Computed values

formula; symmetry; system; functional; remark; result
Ru; #194; substitutional-interstitial Ti-H pair (Ti on the Ru site), supercell of 96 sites, pair distance 4.28 Å, 1 shared host neighbour, H with 6 neighbouring Ru; r2SCAN meta-GGA; -; "change in the relaxation volume on pairing -0.1 Å³; largest displacement of a host atom 0.04 Å; Bader charge of Ti 1.43 e; shortest Ti-Ru distance 2.66 Å; displacement of Ti off the lattice site 0.00 Å; Bader charge of H -0.20 e"
Si0.5Ge0.5(100) with OH bonded to each dimer's Si and H bonded to its Ge, alternating from side to side along the dimer row; -; band of the bend of GeH bonded to three Si (2 modes per cell) at the reacting site before the step O-H* + MoO2Cl2 → O-MoO2Cl* + HCl, cell area 1.2 nm²; r2SCAN+rVV10; one random arrangement of the alloy; "harmonic wavenumber of the band's lowest mode 548 cm-1; harmonic wavenumber of the band's highest mode 573 cm-1"
InGaZnO4 in the R3m structure with 11.1% Pb occupancy of the In positions (dopant density 1.4×10²¹ cm⁻³); -; crystal with separate Ga and Zn layers, neutral dopants in a periodic supercell, undoped r2SCAN lattice parameters, without SOC; HSE06 on r2SCAN geometries; "not checked against measurements; the conduction band edge is ill-defined"; "shift on doping of the lowest level into which the conduction band edge splits (majority spin) -1.357 eV; spectral weight of the lowest level into which the conduction band edge splits (majority spin) 43 %; shift on doping of the second-lowest level into which the conduction band edge splits (majority spin) 0.642 eV; spectral weight of the second-lowest level into which the conduction band edge splits (majority spin) 56 %"
amorphous form of InGaZnO4; -; "In atom (bonded to 6 O; 3.56 Å from the defect) at interstitial H (charge +1; as a hydroxyl; nearest metals Ga at 2.6 Å, In at 2.7 Å, In at 2.7 Å, Ga at 3.0 Å and Zn at 3.4 Å)"; LAK on r2SCAN geometries; "such values missed their lab check, which had only other elements; a learned potential made the glass; includes a lasting rearrangement of the glass"; quadrupole coupling C_Q of ¹¹⁵In 79 MHz
HfZrO4; #7; complex formed by interstitial O and a Si atom occupying a Hf lattice site, polar orthorhombic phase, Hf and Zr in alternate (001) planes, charge +1, spin 1/2, about C1 symmetry, nucleus: O with 2 Zr at 2.11 to 2.29 Å and 2 Hf at 2.16 to 2.27 Å, 3.51 Å from the atom with the most spin; DD-PBE0 on HSE06 geometries; this charge is never the stable one; "isotropic ¹⁷O hyperfine coupling a -6.96 MHz; axial ¹⁷O hyperfine coupling b (A∥ = a + 2b) -4.80 MHz; quadrupole coupling eQVzz/h of ¹⁷O -1.44 MHz; net spin on the atom (in its Voronoi cell) 0.027 electrons"
rutile SnO2, clean (110) surface; -; ordered monolayer of the phosphonic acid C11H25O3P (R-PO(OH)2 → RPO3H* + H*, R = undecyl, H* on a surface anion), grafting density 4.66 molecules/nm², 2 per simulation cell; r2SCAN+rVV10 on rev-vdW-DF2 geometries; "not checked against measurements; sensitive to the slab's thickness; not every molecule is bonded to the surface; a proton has passed between the heads, so the equation gives their average form"; reaction energy per molecule (from the uncoated surface and the gas, negative if favourable) -3.71 eV
W; #223; vacancy-trapped iodine, the lowest of the inequivalent W sites, equilibrium vacancy concentration, 1 bar I2, compound formation suppressed; RPBE on rescaled r2SCAN geometries; not checked against measurements; "log10 of the solubility in I atoms per host atom (100 °C) -75.2; log10 of the solubility in I atoms per host atom (400 °C) -43.8; log10 of the solubility in I atoms per host atom (800 °C) -29.2"
bare monoclinic HfO2(001); -; ordered monolayer of the phosphonic acid C11H26NO3P (R-PO(OH)2 → RPO3H* + H*, R = 11-aminoundecyl, H* on a surface anion), 2.53 molecules per nm², 2 per cell; BEEF-vdW on rev-vdW-DF2 geometries; "not checked against measurements; the surface may rebuild to a lower form; protons moved, so the layer isn't quite the equation's product; includes a rearrangement of the surface"; reaction energy per molecule (from the uncoated surface and the gas, negative if favourable) -3.56 eV
the reaction SiH3CH3* → CH3* + SiH3* on Ni-terminated δ-Ni2Si(100) (axes b < a < c) precovered with 2.9 PF3 per nm²; -; 1.05 nm² cell; RPBE//rev-vdW-DF2; "it may split as it lands; the barrier may be too high, as the path starts above the reactants' lowest state; the layer rearranges into a higher form than its reference, and a lower one may exist"; activation barrier from the adsorbed reactant 1.63 eV
B1 MgO; -; C atom occupying an O lattice site, spin-polarized, total moment 0 μB at charge state +6 and 1 μB at charge state +5; HSE06 hybrid DFT; "it has rearranged away from the named sites; one charge is never the lowest (negative U); an unsure charge correction"; "mass-weighted displacement ΔQ between the charge states (+6/+5) 1.92 amu^½ Å; largest displacement of an atom between the charge states (+6/+5) 0.21 Å"
β-Ga2O3; #12; complex formed by a N atom occupying an O lattice site and a Li atom occupying a Ga lattice site, charge +1, spin 1, on the Ga site with 4 O at a mean 1.84 Å and the O site with 3 Ga at a mean 1.91 Å, about C1 symmetry, nucleus: O with 3 Ga at 1.80 to 1.95 Å, 2.67 Å from the atom with the most spin; r2SCAN on HSE06 geometries; -; "quadrupole coupling eQVzz/h of ¹⁷O 5.06 MHz; net spin on the atom (in its Voronoi cell) 0.029 electrons"
bilayer of a-ZrO2 on top of a-SiO2; -; "O atom (bonded to 3 Zr at 1.97 to 2.60 Å; 1.5 Å from the defect's centre; 2.1 Å into the amorphous ZrO2 from the interface) at an O vacancy (charge 0; 2.8 Å into the amorphous ZrO2 from the interface) in a stack"; HSE06 hybrid DFT; "one small model of the interface; includes a wider rearrangement of the stack; atoms move off their sites"; intrinsic-atomic-orbital (IAO) charge of O (ground state) -0.79 e
3C-SiC; #216; complex formed by a missing C atom and an Al atom occupying a Si lattice site, 3C polytype, charge 0, spin 1/2, about Cs symmetry, nucleus: Si with 4 C at 1.88 to 1.90 Å, 3.04 Å from the atom with the most spin; r2SCAN on HSE06 geometries; the isotropic part lacks core polarization; "isotropic ²⁹Si hyperfine coupling a -17.6 MHz; axial ²⁹Si hyperfine coupling b (A∥ = a + 2b) -1.74 MHz"
Ti2CN; I41/amd; Mn on C's site, an ordered alloy; r2SCAN meta-GGA; -; "Bader charge of Mn -0.43 e; magnetic moment of Mn 1.00 μB; relaxation volume 9.9 Å³; shortest Mn-Ti distance 2.08 Å; shortest Mn-C distance 2.15 Å; shortest Mn-N distance 2.22 Å"
the gas-phase ligand exchange Cu(hfac)(vtms) + BH3 → CuH(vtms) + BH2OC(CF3)(CHC(CF3)(O)); -; hfac: hexafluoroacetylacetonate, vtms: vinyltrimethylsilane, SiC5H12; ωB97M-V//ωB97X-D3(BJ); -; "Eckart tunneling factor at the highest transition state (100 °C) 1; Eckart tunneling factor at the highest transition state (200 °C) 1; Eckart tunneling factor at the highest transition state (300 °C) 1; Eckart tunneling factor at the highest transition state (400 °C) 1"
InGaZnO4 (R3m) with Si on 4% of the Ga sites (4.9×10²⁰ cm⁻³); -; crystal with Ga and Zn in separate layers, periodic array of neutral dopants, at the undoped r2SCAN lattice, no spin-orbit coupling; LAK on r2SCAN geometries; not checked against measurements; "shift of the valence band edge on doping (aligned at the host's cores) -0.020 eV; spectral weight kept by the valence band edge 96 %; share of the valence band edge on Si 0.0 %; shift of the conduction band edge on doping (aligned at the host's cores) -0.025 eV; spectral weight kept by the conduction band edge 100 %; share of the conduction band edge on Si 0.5 %"
Mn replacing Sc at the Σ11(113)[1-10] symmetric tilt GB of L1_2-Al3Sc; -; solute swapped for a Sc atom 1.5 Å from the plane of the boundary, one per 1.11 nm² of boundary area; r2SCAN meta-GGA; not checked against measurements; segregation energy from a substitutional site in bulk Al3Sc (negative if bound) -0.65 eV
amorphous mixed oxide of indium, gallium and zinc in the atomic proportions 1:2:1; -; "O atom (bonded to 1 Ga and 3 Zn; 3.98 Å from the defect) at interstitial H (charge +1; as a hydroxyl; nearest metals Zn at 2.2 Å, Zn at 2.6 Å, Ga at 2.7 Å, Ga at 2.8 Å and In at 2.9 Å)"; LAK on r2SCAN geometries; "such values missed their lab check; a learned potential made the glass"; quadrupole coupling C_Q of ¹⁷O -3.02 MHz
Cu; Fm-3m; ordered alloy with Sc on 1 of 16 Cu sites, neutral Cu15Sc cell of symmetry Im-3m, in tension along [110], other stresses relaxed; r2SCAN meta-GGA; -; "transverse strain (perpendicular to the load and to [001], at 7.5% tensile strain) 2.1 %; transverse strain (perpendicular to the load and to [001], at 10% tensile strain) 4.1 %"
amorphous InZnO_x (In/Zn = 2/1); -; "O atom (bonded to 3 In and 1 Zn; 3.69 Å from the defect) at interstitial H (charge -1; as H on metal; nearest metals In at 1.8 Å, In at 2.1 Å, In at 2.4 Å, Zn at 3.0 Å and Zn at 3.1 Å)"; HSE06 on r2SCAN geometries; "such values missed their lab check; a learned potential made the glass; usually not the lowest form at this charge"; quadrupole coupling C_Q of ¹⁷O 4.30 MHz
Mo(N(CH3)2)4 adsorbed on Mo(110) precovered with 5.7 CH3 per nm²; -; surface cell area 1.75 nm²; rev-vdW-DF2; -; "shortest bond from adsorbate Mo to surface Mo 2.67 Å; shortest bond from adsorbate N to surface Mo 2.19 Å; shortest bond from adsorbate H to surface Mo 2.17 Å; longest Mo-N bond length within the adsorbate 2.20 Å; longest C-N bond length within the adsorbate 1.48 Å"
gas-phase ligand exchange between HfCl4 and In(CH3)3 to form Hf(CH3)Cl3 and In(CH3)2Cl; -; -; PBE0-D3(BJ)//ωB97X-D3(BJ); not checked against measurements; transition-state enthalpy at 298 K (relative to the separated reactants, singlet path, step 2 of 2) -22.5 kJ/mol
amorphous mixed oxide of indium, gallium and zinc in the atomic proportions 2:1:3; -; "H atom (neighbours Zn at 1.67 Å (which has 3 O), In at 1.91 Å (4 O); nearest O at 2.94 and 2.95 Å) at an O vacancy holding one H (charge +1; as H on metal; the missing O was bonded to 1 In and 2 Zn; nearest metals Zn at 1.8 Å, In at 2.0 Å, Zn at 2.6 Å, Zn at 3.4 Å and Zn at 3.4 Å)"; r2SCAN meta-GGA; "such values missed their lab check, which had only other elements; a learned potential made the glass"; "quadrupole coupling C_Q of ²H 0.053 MHz; field-gradient asymmetry η 0.52"
α-cristobalite SiO2(101) slab terminated by 4.9 single Si–OH groups per nm² of surface; -; etch step (*O)SiF(CH3)2 + HF(g) + NH3(g) → *OH + NH3(g) + SiF2(CH3)2(g) (HF breaking the last Si-O back bond, with NH3 as the proton's relay), 1.63 nm² surface cell; HSE06-D3(BJ)//r2SCAN+rVV10 with a CCSD(T) cluster correction; "r2SCAN+rVV10 missed its lab check on barriers; a barrierless path may exist; a higher saddle may lie on the way"; "transition-state energy (relative to the separated reactants) -0.60 eV; reverse barrier (from the adsorbed products) 0.42 eV"
cristobalite-like GeSe2; I-42d; Ru on Ge's site; DD-RSH-CAM; a lower state may be missing; "zero phonon line (hole capture at charge -1) 1.54 eV; relaxation energy (hole capture at charge -1) 0.46 eV; mean phonon energy (hole capture at charge -1) 19 meV; lower bound on the Huang Rhys factor (hole capture at charge -1) 23.4; classical barrier to nonradiative capture (hole capture at charge -1) 0.65 eV; emission peak if radiative (hole capture at charge -1) 1.09 eV"
IrAl; #221; interstitial Br (Br_i) diffusion; RPBE + harmonic transition-state theory on rescaled r2SCAN geometries and vibrations; "not checked against measurements; the real crystal is probably full of vacancies, unlike this ideal one; the small cell strains the interstitial, raising its energy; the small cell strains the saddle, raising its energy; the path seems to pass a lower site, so the real barrier is higher; most of the impurity would be trapped at vacancies, so a measured diffusivity would be lower"; "log10 of the diffusivity in m²/s (100 °C) -20.0; log10 of the diffusivity in m²/s (400 °C) -14.4; log10 of the diffusivity in m²/s (800 °C) -11.8; activation energy of diffusion (Arrhenius slope at 400 °C) 0.93 eV; log10 of the diffusion prefactor D0 in m²/s (400 °C) -7.4"
wurtzite ZnO; #186; complex formed by a Si atom occupying a Zn lattice site and a Mg atom occupying a Zn lattice site, charge +2, Cs symmetry, local vibrational mode: the 4th highest of 9 found about its light atoms, mostly of atoms other than the defect's Si and Mg; r2SCAN meta-GGA; "its lab check passed, but had no case like this; further local modes may be missing"; harmonic wavenumber 772 cm-1
V_O–F pair near the amorphous Al2O3/β-Ga2O3(-201) heterointerface; -; 5.0 angstroms inside the Al2O3 (amorphous) from interface 1; r2SCAN meta-GGA; "one site in one model; shallow levels aren't counted"; stable charge across the gap of β-Ga2O3 1 e
bare, unpassivated NiSi(010) (space group No. 62, Pnma setting, b shortest); -; "C atom (bonded to 3 H and Si; one of 6 alike) of intact adsorbed SiMe3(NHSiMe3), areal coverage of 0.44 per square nanometer"; r2SCAN on r2SCAN+rVV10 geometries; "the thin slab distorts; the surface is metastable, as it has a lower form; at best metastable, as a reacted form is lower"; "Bader charge of C (ground state) -0.78 e; Bader charge of C (with the core hole, counting its charge) -1.46 e; adsorbate's gain of Bader electrons with the core hole (which overstates the charge transfer) 0.32; range of the initial-state C 1s shifts over the like atoms (highest less lowest) 0.16 eV"
adsorbate-free β-Si3N4(0001); -; "B atom (in B2H5; bonded to 3 H and B, and to N of the surface; B-B 1.85 Å, B-surface N 1.59 Å) of reacted B2H6 (split into B2H5 (on N and Si) and H (on Si)), areal coverage of 0.67 per square nanometer"; HSE06 ΔSCF on r2SCAN+rVV10 geometries; "not checked against measurements; the surface is metastable, as it has a lower form; other products may be lower"; core-level B 1s binding-energy shift (relative to B bonded to 4 H and B in gaseous B2H6) -1.17 eV
Sn_Ru in a-Ru72B28; -; site-averaged; RPBE on r2SCAN geometries; "not checked against measurements; a learned potential made the glass; some hops differ from the host atom's; sites were chosen for an easy hop of the host's atom"; binding energy to a neighbouring Ru vacancy (positive if they attract) 0.46 eV
alpha-Al2O3; #167; complex formed by a Zr atom occupying an Al lattice site and an Y atom occupying an Al lattice site, charge -1, spin 1, about C1 symmetry, nucleus: Al with 6 O at 1.73 to 2.05 Å, 3.64 Å from the atom with the most spin; HSE06 hybrid DFT; the isotropic part lacks core polarization; "principal ²⁷Al hyperfine value (smallest in size) 9.07 MHz; principal ²⁷Al hyperfine value (middle in size) 9.31 MHz; principal ²⁷Al hyperfine value (largest in size) 11.2 MHz"